First-principles data

When YPdPtAl intermetallic in P-6m2, #187 is calculated with r2SCAN, the quadrupole coupling size (Al) is 12.0 MHz and the highest NQR line (Al) is 3.60 MHz.
We ran r2SCAN on La2MnCuAs2O2 in P-4m2, #115 and found that its quadrupole coupling size (Mn) is 14.9 MHz, its highest NQR line (Mn) is 4.48 MHz, its field gradient Vzz (Cu) is 1.32 ×10²¹ V/m², its field gradient's asymmetry (Cu) is 0.00, its quadrupole coupling size (Cu) is 7.03 MHz and its highest NQR line (Cu) is 3.52 MHz.
When YbZnIn intermetallic in P6_3/mmc, #194 is calculated with r2SCAN, the quadrupole coupling size (In) is 294 MHz and the highest NQR line (In) is 48.9 MHz.
When Mo2MnFe3 intermetallic in P6_3/mmc, #194 is calculated with r2SCAN, the quadrupole coupling size (Mn) is 5.79 MHz, the highest NQR line (Mn) is 1.74 MHz, the field gradient Vzz (Fe) is -4.19 ×10²¹ V/m² and the field gradient's asymmetry (Fe) is 0.17.